{"formula": "BaSb2Xe5F22", "sg": "Fmmm", "xc": "a symmetry test for polarity (on r2SCAN's structure)", "intrinsic coercive field [MV/cm]": 0.0}
{"formula": "K2SnO3", "sg": "Cmc21", "xc": "a switching path (energies and Berry phases in r2SCAN)", "intrinsic coercive field [MV/cm]": 5.7}
{"formula": "GaO(OH)", "sg": "R3m", "xc": "a switching path (energies and Berry phases in r2SCAN)", "intrinsic coercive field [MV/cm]": 9.7}